DFT results

Compound & Space group & Theory & Result & measured \\
\hline
CeNa$_2$S$_3$ & C2/m, #12 & DFT-r2SCAN & EFG V$_{zz}$ (Ce) 3.98 ×10²¹ V/m²; electric field gradient asymmetry η at the cerium nucleus 0.22 & - \\
CuAg$_3$S$_2$ & R-3m, #166 & DFT-HSE06 & theoretical bandgap 2.52 eV & CuAg3S2 (tetragonal, I41/amd): band gap 1.05 eV (298 K, direct, approximate value) \\
NiAgF$_5$ & C2/c, #15 & r²SCAN+U & average Bader charge of Ag 1.52 e; average Bader charge of Ni 1.59 e; average Bader charge of F -0.62 e & - \\
PaNaK$_2$Se$_4$ & P2/m, #10 & r²SCAN+rVV10 shifted to the HSE06 gap & theoretical absorption edge offset above E$_g$ 0.25 eV; photon energy hν at the 10 per micron onset of direct absorption 2.81 eV; α$_{dir}$(589 nm) 0.00 per μm; maximum theoretical PV efficiency for a 0.5-micrometer-thick absorber (direct absorption only) 10.2 % & - \\
AlAu$_3$ & Pmmn, #59 & DFT-r2SCAN & Drude plasma frequency 7.53 eV; root-mean-square Fermi velocity 11.8 ×10⁵ m/s; electrical resistivity times electron MFP 10.7 ×10⁻¹⁶ Ω m²; ħω_p,min 6.54 eV; ħω_p (max) 8.55 eV; ρλ product along the best axis 8.71 ×10⁻¹⁶ Ω m² & - \\
FeMnCrGe & F-43m, #216 & DFT-r2SCAN & normalized volume derivative of the magnetic moment, (V/M)(dM/dV) 1.17; bulk modulus −V(∂P/∂V) 135 GPa & - \\
C10H10O12Zn2 & P21/c & r²SCAN+rVV10 & m$_e$* 2.60 mₑ & - \\
NiMn$_3$Ta$_2$ & R-3m, #166 & DFT-r2SCAN & Drude plasma frequency 2.19 eV; root-mean-square Fermi velocity 1.73 ×10⁵ m/s; electrical resistivity times electron MFP 19.4 ×10⁻¹⁶ Ω m²; ħω_p,min 2.14 eV; ħω_p (max) 2.22 eV; ρλ product along the best axis 19.1 ×10⁻¹⁶ Ω m² & - \\
LaGdZn6Si3 & P-6 & DFT-r2SCAN & EFG V$_{zz}$ (La) -4.33 ×10²¹ V/m²; electric field gradient asymmetry η at the lanthanum nucleus 0.00; La NQCC (absolute value) 21.6 MHz; frequency of the uppermost La NQR line 4.62 MHz; EFG V$_{zz}$ (Gd) -3.50 ×10²¹ V/m²; electric field gradient asymmetry η at the gadolinium nucleus 0.00 & - \\
Al$_4$CuRhY$_2$ & Amm2, #38 & DFT-r2SCAN & 3p orbital population per Al atom (occupied states) 2.3; aluminum 3p band centre (filled states only, Fermi level at zero) -2.85 eV & - \\
ZrCoGa & P-62m & DFT-r2SCAN & volume 15.5 A^3/atom & - \\
PuCe$_2$Sr$_3$As$_6$ & C2/m, #12 & r²SCAN+rVV10 & nearest-neighbour bond length d(Pu–As) 2.91 Å; nearest-neighbour bond length d(Ce–As) 2.93 Å; nearest-neighbour bond length d(Sr–As) 3.16 Å & - \\
PtNi & P2, #3 & DFT-HSE06 & theoretical bandgap 0.00 eV & Pt0.5Ni0.5 (alloy, disordered fcc, Fm-3m): band gap 0 eV (a metal, no gap) \\
Ba2GdBiO6 & C2/m & DFT-r2SCAN & Gd NQCC (absolute value) 68.5 MHz; frequency of the uppermost Gd NQR line 38.1 MHz; EFG V$_{zz}$ (Bi) -1.01 ×10²¹ V/m²; electric field gradient asymmetry η at the bismuth nucleus 0.90; Bi NQCC (absolute value) 10.3 MHz; frequency of the uppermost Bi NQR line 1.60 MHz & - \\
C$_6$H$_{12}$N$_4$OS & P-1, #2 & DFT-HSE06 & theoretical direct band gap 3.72 eV; theoretical energy gap including spin-orbit interaction 3.64 eV & - \\
BiYSr$_2$O$_6$ & C2/m, #12 & DFT-r2SCAN & average Bader charge of Sr 1.63 e; average Bader charge of Y 2.22 e; average Bader charge of Bi 2.61 e; average Bader charge of O -1.35 e & - \\
Sn$_2$Pt$_5$Ba & Immm, #71 & DFT-r2SCAN & (ρλ)_max (worst transport axis) 21.2 ×10⁻¹⁶ Ω m² & - \\
GaZn$_2$Ni$_5$B$_2$ & P4/mbm, #127 & DFT-r2SCAN & dip position in the reflection spectrum 400 nm; reflectance at the dip minimum 33 % & - \\
TaTiB$_4$ & I-4m2, #119 & DFT-r2SCAN & free-carrier plasma energy without interband screening 6.30 eV; smallest principal Drude plasma energy ħω_p 5.85 eV; energy of the lowest plasmon mode 23.58 eV; plasmonic quality factor −ε$_1$/ε$_2$ at 633 nm 0.63; solar absorptance at zero transmittance 34 %; luminous transmittance T$_{lum}$ for a 10 nm thin film 35 % & - \\
C$_7$H$_6$BNO$_2$ & P2$_1$/c, #14 & r²SCAN+rVV10 & nearest-neighbour bond length d(H–O) 0.98 Å; nearest-neighbour bond length d(C–H) 1.08 Å; nearest-neighbour bond length d(C–N) 1.16 Å; nearest-neighbour bond length d(B–O) 1.35 Å; first-neighbor distance r(C–C) 1.39 Å & - \\
Sc6Ru7Ga16 & Fm-3m & DFT-r2SCAN & ε$_2$^inter(0.5 eV) 61; ε$_2$^inter(0.75 eV) 59; ε$_2$^inter(1 eV) 47; ε$_2$^inter(1.25 eV) 31; ε$_2$^inter(1.5 eV) 23; ε$_2$^inter(2 eV) 18 & - \\
Ba2AgMoO6 & C2/m & DFT-r2SCAN & formation energy relative to the convex hull 66 meV/atom; atomisation energy per atom 5.20 eV/atom; mass density 6.61 g/cm^3 & - \\
Pt$_2$La$_3$Ca$_2$ & C2/m, #12 & DFT-r2SCAN & energy width ΔE of the hyperbolic window 0.00 eV; mean ε2 over 800–2500 nm (interband only, no Drude term) 38 & - \\
HfTiFe2 & P4/mmm & DFT-r2SCAN & volume 14.0 A^3/atom & - \\